{"formula": "amorphous SiO2 with a methylated surface, used as a model of SiOCH, having 2.8 Si-CH3 and 1.4 OH per square nanometer", "case": "reaction O-H* + SiH2I2 → O-SiH2I* + HI, 1.45 nm² supercell", "xc": "HSE06-D3(BJ)//r2SCAN+rVV10", "remark": "r2SCAN+rVV10 missed its lab check on barriers; one patch of a glass that a learned potential made; the slab may have a lower form", "activation energy from the adsorbed state [eV]": 0.94, "energy of the transition state with respect to the separated reactants [eV]": 0.09}
{"formula": "ferroelectric t-BaTiO3(001) (space group P4mm) between O-terminated RuO2(110) electrodes in short circuit", "case": "11 cation planes thick, ending in TiO2, rutile RuO2 strained to fit the film, abrupt single-domain model", "xc": "spin-polarized r2SCAN+rVV10 on geometries relaxed without spin", "remark": "the same calculation in r2SCAN+rVV10 missed its lab check; sensitive to spin; includes any change in the interface's bonding", "n-type Schottky barrier for P away from the electrode relative to P toward it [eV]": 0.04}
{"formula": "W", "sg": "Im-3m", "case": "step along [1-11] on the (110) surface, no reconstruction, monolayer-high", "xc": "r2SCAN+rVV10 on rescaled PBEsol geometries", "remark": "not checked against measurements; not resolved from the numerical error", "step-step repulsion strength A (energy per length A/w² at step spacing w) [meV Å]": 47}
{"formula": "the reaction RuCp2* → Ru(cyclo[CCHCHCHCH])(Cp)* + H* on Ru(0001) precovered with 7.5 H per nm²", "case": "1.59 nm² cell", "xc": "r2SCAN+rVV10//rev-vdW-DF2", "remark": "the same calculation in rev-vdW-DF2 missed its lab check on clean surfaces' barriers", "E_a from the adsorbed reactant [eV]": 0.23, "E_TS(covered) − E_TS(clean), both relative to the gas phase [eV]": 0.04}
{"formula": "bixbyite In2O3", "case": "P-for-O substitution, spin-polarized, total moment 1 μB at charge state +2 and 0 μB at charge state +1", "xc": "DD-r2SCAN + one-dimensional multiphonon theory with HSE06 coupling", "remark": "it has rearranged away from the named sites; one charge is never the lowest (negative U); other routes probably dominate; such values missed their lab check badly, and real capture can be far faster", "direct MPE electron capture cross section at 300 K (initial charge +2) [cm²]": 9.9e-16}
{"formula": "a-Al2O3 (7.2 OH/nm²)", "case": "reaction [C5H7O2]* + MoO2Cl2 → Cl* + [C5H7O2]MoO2Cl* at a full inhibitor layer of acetylacetone (enol) (bound by Hacac + OH* → C5H7O2* + H2O; 3.6 per nm²), 1.11 nm² supercell", "xc": "rev-vdW-DF2//r2SCAN+rVV10", "remark": "not checked against measurements; from a constrained structure, not a true saddle; one patch of a glass that a learned potential made; the slab has a lower form", "energy of the transition state with respect to the separated reactants [eV]": 0.97, "activation energy from the adsorbed state [eV]": 1.32}
{"formula": "a-HfO2 (6.7 OH/nm²)", "case": "reaction Mo(CO)6 → Mo(CO)5* + CO, 1.19 nm² supercell", "xc": "optB88-vdW//r2SCAN+rVV10", "remark": "r2SCAN+rVV10 missed its lab check on barriers; one patch of a glass that a learned potential made", "activation energy from the adsorbed state [eV]": 1.09, "energy of the transition state with respect to the separated reactants [eV]": 0.26}
{"formula": "Sn at the Σ5 (310)[001] symmetric tilt grain boundary in fcc Rh", "case": "substitutional solute on the Rh site, 1.09 atoms nm⁻²", "xc": "LAK + Landauer transport", "remark": "the same calculation in r2SCAN missed its lab check on pure metals' clean boundaries; may not be converged", "solute contribution to the specific grain boundary resistance [fΩ m²]": 0.013, "RA product [fΩ m²]": 0.516, "average reflection probability R [%]": 55.1, "specific Landauer conductance (per unit area) [×10¹⁵ S/m²]": 1.069}
{"formula": "a-InZnO (In:Zn = 1:3)", "case": "18 In atoms, defect-free, melt-quenched sample 2", "xc": "r2SCAN with semicore states", "remark": "such values missed their lab check, which had only other elements; a learned potential made the glass", "average absolute nuclear quadrupole coupling constant C_Q of ¹¹⁵In across all sites [MHz]": 209, "¹¹⁵In QCC C_Q (mean magnitude over the 10 atoms with an oxygen coordination number of 5) [MHz]": 234, "¹¹⁵In QCC C_Q (mean magnitude over the 8 atoms with an oxygen coordination number of 6) [MHz]": 178}
{"formula": "random fcc Ir0.667Ru0.333 alloy with an intrinsic stacking fault on (111)", "case": "local composition same as the bulk alloy (unsegregated)", "xc": "RPBE on r2SCAN geometries", "remark": "the same calculation in r2SCAN missed its lab check", "excess energy of the fault per unit area [mJ/m²]": 131}
{"formula": "amorphous In-Ga-Zn oxide (In:Ga:Zn = 1:1:2)", "case": "In atom (bonded to 6 O; to 5 O without the defect; 3.82 Å from the defect) at interstitial H (charge -1; as H on metal; nearest metals Zn at 1.5 Å, In at 2.0 Å, In at 3.3 Å, Zn at 3.6 Å and In at 3.7 Å)", "xc": "r2SCAN meta-GGA", "remark": "not checked against measurements; a learned potential made the glass; usually not the lowest form at this charge; includes a lasting rearrangement of the glass; without the cell's charged background, about 0.2 eV higher per unit of positive charge; with the core hole its sign may differ", "initial-state In 1s core-level binding energy shift relative to the In average in the defect-free film [eV]": 0.22, "change in the atom's initial-state In 1s binding energy on introducing the defect [eV]": 0.13}
{"formula": "wurtzite AlN with Ca on 33.3% of the cation sites and V on 16.7% of the cation sites", "case": "stress-free, one quasi-random Al24Ca16V8N48 cell", "xc": "r2SCAN+rVV10", "mean q_B(Al) [e]": 2.48, "mean q_B(V) [e]": 1.94, "mean q_B(Ca) [e]": 1.44, "mean q_B(N) [e]": -2.04}
{"formula": "Mo(110), with half a layer of O in threefold hollows (2×1)", "case": "F atom (bonded to Hf, and to Mo of the surface; one of 2 alike) of intact adsorbed HfF4, coverage 0.89 per nm²", "xc": "PBEsol ΔSCF on r2SCAN+rVV10 geometries", "remark": "its lab check passed, but had no case like this", "F 1s core-level binding energy relative to E_F (calibrated against one experimental peak) [eV]": 684.56}
{"formula": "gaseous ScH2", "case": "name: scandium dihydride", "xc": "CCSD(T)//ωB97X-D3(BJ)", "remark": "not checked against measurements", "IP_vert [eV]": 6.83, "electron affinity (vertical) [eV]": 0.80, "electron affinity (adiabatic) [eV]": 0.84, "anion vertical electron detachment energy (VEDE) [eV]": 0.92}
{"formula": "a-InZnO (In:Zn = 2:1)", "case": "Zn atom (bonded to 4 O; 3.66 Å from the defect) at an O vacancy (charge +2; the missing O was bonded to 3 In; nearest metals In at 2.1 Å, In at 2.6 Å, In at 3.4 Å, In at 3.5 Å and In at 3.5 Å)", "xc": "r2SCAN meta-GGA", "remark": "not checked against measurements; a learned potential made the glass; without the cell's charged background, about 0.2 eV higher per unit of positive charge; with the core hole its sign may differ", "initial-state Zn 1s core-level binding energy shift relative to the Zn average in the defect-free film [eV]": 0.43, "change in the atom's initial-state Zn 1s binding energy on introducing the defect [eV]": 0.32}
{"formula": "Ge dangling bond (backed by two O and one Ge) with added H near the interface of GeO2 on Ge(001) (model 2)", "case": "a-GeO2 side of interface 1, d = 1.2 Å", "xc": "r2SCAN meta-GGA", "remark": "one site in one model; shallow levels aren't counted; a lower structure may be missing", "stable charge state throughout the Ge band gap [e]": 0.00}
{"formula": "a-InGaO (In:Ga = 1:5)", "case": "O atom (bonded to 3 Ga; 3.70 Å from the defect) at an O vacancy holding one H (charge -1; as H on metal; the missing O was bonded to 1 In and 2 Ga; nearest metals Ga at 1.9 Å, In at 2.0 Å, Ga at 2.4 Å, Ga at 3.4 Å and Ga at 3.6 Å)", "xc": "r2SCAN meta-GGA", "remark": "such values missed their lab check; a learned potential made the glass; metals trap two of the electrons, and in HSE06 such forms are almost never as stable as charge +1", "C_Q(¹⁷O) [MHz]": 5.85, "electric field gradient asymmetry parameter": 0.10}
{"formula": "Al3Ti", "sg": "I4/mmm", "case": "off-center H on Al's site, the 4d Al site, D022 structure", "xc": "LAK + defect scattering theory", "remark": "not checked against measurements", "Tr(Δρ_0)/(3c) (c → 0) [μΩ cm per at.%]": 16.5}
{"formula": "amorphous InGaZnO_x (In/Ga/Zn molar ratio 4/2/3)", "case": "In atom (with a share of the trapped electrons; neighbours O at 2.08, 2.19, 2.20 and 2.34 Å; nearest metal In at 2.81 Å; 2.25 Å from the defect) at an O vacancy (charge 0; the missing O was bonded to 4 In; nearest metals In at 2.2 Å, In at 2.2 Å, In at 2.4 Å, In at 2.4 Å and In at 3.1 Å)", "xc": "HSE06 on r2SCAN geometries", "remark": "such values missed their lab check, which had only other elements; a learned potential made the glass", "C_Q(¹¹⁵In) [MHz]": -316, "electric field gradient asymmetry parameter": 0.87}
{"formula": "a free-standing (111) film of 5 cation layers cut from polar orthorhombic (Pca21) ZrO2", "case": "polar axis c, with 1 × (F⁻ added on the positive face and H⁺ added on the negative face) per 46 Å² cell", "xc": "r2SCAN+rVV10", "remark": "not checked against measurements; sensitive to the arrangement of H; the k-mesh can miss a band edge", "ionisation energy of the positively polarised face [eV]": 7.40, "IE of the P⁻ face [eV]": 6.27, "E_vac − E_CBM at the positive polar face [eV]": 3.14, "electron affinity of the negative polar surface [eV]": 2.01, "computed bandgap (counting any surface states) [eV]": 4.26}
{"formula": "N_O in low-density a-InGaZnO4 (5.53 g/cm³)", "case": "at an O site with original bond lengths of 1.84 and 1.87 Å (Zn–O) and 2.11 Å (In–O), E_F at the CBM, relative to ½N2 and ½O2", "xc": "HSE06 (relaxed in HSE06)", "remark": "a learned potential made the glass; not checked against measurements, and a related check on crystals missed; one site in one model; may include the glass's own relaxation; the glass itself moved as HSE06 relaxed it", "charged-state formation energy (q = +1) [eV]": 5.15, "charged-state formation energy (q = 0) [eV]": 4.43, "charged-state formation energy (q = -1) [eV]": 3.67}
{"formula": "an extra V atom in amorphous SiO2", "case": "charge +1, mean over cells", "xc": "r2SCAN meta-GGA", "remark": "a learned potential made the glass", "Bader charge of V at the transition state of migration [e]": 0.95, "total spin magnetic moment at the top of the migration barrier [μ_B]": 4, "shortest interatomic distance to V at the migration transition state [angstrom]": 2.16, "strain energy of the glass at the transition state of migration [eV]": 0.58}
{"formula": "GaAs", "sg": "F-43m", "case": "intrinsic stacking fault on (111), 2% in-plane biaxial compression", "xc": "LDA on r2SCAN geometries", "potential energy offset for electrons across the fault, cation-face side minus anion-face side [eV]": -0.017}
{"formula": "Si2N2O", "sg": "Cmc2_1", "case": "H-N pair (H(i)–N(O)), +1 charge state, S = 1/2, symmetry close to Cs", "xc": "DD-PBE0 on HSE06 geometries", "total net spin on hydrogen atoms [electrons]": 0.03, "total net spin on nitrogen atoms [electrons]": 0.98, "total net spin on oxygen atoms [electrons]": 0.02, "total net spin on silicon atoms [electrons]": -0.03}
{"formula": "MoP", "sg": "P-6m2", "case": "free-standing 1.68 nm thick (10-10) film, [1-210] transport at 300 K, 12 atomic planes, top and bottom surfaces differ, upper one terminated by P", "xc": "RPBE on rescaled r2SCAN geometries", "remark": "not checked against measurements", "conductance per unit width in the ballistic limit [G₀/nm]": 11.3, "ballistic conductance per unit area [×10¹⁵ S/m²]": 0.518, "ballistic conductance per area normalized to the bulk value": 0.857, "σ/σ_bulk (same constant τ)": 0.609}
{"formula": "tetragonal (P42/nmc) HfO2 doped with 3.12 at.% Sn (cation basis)", "case": "fully relaxed Hf31SnO64 supercell, one special quasi-random structure", "xc": "r2SCAN+rVV10", "mass per unit volume [g/cm³]": 10.490, "effective polar phonon frequency ω_eff [1/cm]": 137}
{"formula": "amorphous InGaZnO_x (In/Ga/Zn molar ratio 3/1/2)", "case": "O atom (bonded to 3 In and 1 Zn at 1.97 to 2.28 Å), defect-free, melt-quenched sample 2", "xc": "LAK on r2SCAN geometries", "remark": "such values missed their lab check; a learned potential made the glass; the sign means little, as η is near 1", "C_Q(¹⁷O) [MHz]": -1.23}
{"formula": "second transition state in the aqueous oxidation of the Ge-Ge bond of GeH(GeH3)F-GeH3 (a cluster model of germanium) by HO2⁻", "case": "3 further explicit waters, etchant at 1 mol/L, multistep oxidation; at this point: Ge-O forms, Ge-Ge breaks and O-O breaks", "xc": "B3LYP-D4/C-PCM", "length of the Ge–Ge bond to the leaving group [angstrom]": 2.615, "unsigned wavenumber of the imaginary mode [1/cm]": 478}
{"formula": "organosilica glass (SiCOH) with equimolar CH3 and Si (model composition Si22C22O33H66)", "case": "one HF molecule, at one cell's lowest site, centred 2.32 Å from the nearest atom of the undisturbed glass, closest contacts H to O 1.62 Å and F to H 2.41 Å", "xc": "r2SCAN on r2SCAN+rVV10 geometries", "remark": "not checked against measurements; the glass is a bond-switching model", "energy of solution from the gas phase (negative if energetically favourable) [eV]": -0.44}
{"formula": "bilayer of a-La2O3 on top of a-SiO2", "case": "O atom (bonded to 2 Si at 1.62 to 1.64 Å with an angle of 124°; 6.2 Å into the amorphous SiO2 from the interface) in a stack", "xc": "HSE06 hybrid DFT", "remark": "one small model of the interface", "IAO-derived net atomic charge q(O) in the ground state [e]": -0.92}
{"formula": "amorphous InGaZnO_x (In/Ga/Zn molar ratio 1/1/4)", "case": "In atom (with a share of the trapped electrons; neighbours O at 2.08, 2.12 and 2.15 Å; nearest metal In at 2.77 Å; 4.23 Å from the defect) at interstitial H (charge -1; as a hydroxyl; nearest metals Ga at 2.5 Å, Zn at 2.7 Å, In at 2.8 Å, Ga at 3.4 Å and Zn at 3.6 Å)", "xc": "LAK on r2SCAN geometries", "remark": "such values missed their lab check, which had only other elements; a learned potential made the glass; metals trap two of the electrons, and in HSE06 such forms are almost never as stable as charge +1; includes a lasting rearrangement of the glass", "C_Q(¹¹⁵In) [MHz]": -275, "electric field gradient asymmetry parameter": 0.43}
{"formula": "O vacancy with 2 added H atoms near the amorphous Al2O3/bixbyite In2O3(001) interface", "case": "a-Al2O3 side of interface 1, d = 5.2 Å", "xc": "HSE06 hybrid DFT", "remark": "one site in one model; the defect moves or rebonds away from this site; not checked against measurements", "binding energy (positive if bound) relative to 2 free H atoms (Fermi level at the CBM of bixbyite In2O3) [eV]": 6.07}